## hydroxylated wurtzite ZnO(0001), with 5.6 bridging OH per nm², after adsorbing 0.9 HF per nm², 1.08 nm² cell
r2SCAN+rVV10 results
remark: a rebuilt layer, which a real surface needn't reach; from a provisional projection; the polar slab has an unscreened field
average ICOHP of the F-Zn bonds for added F coordinated to 3 Zn: -0.97 eV
ICOBI-derived mean bond order of F–Zn bonds formed by added F having 3 Zn in the first coordination shell: 0.12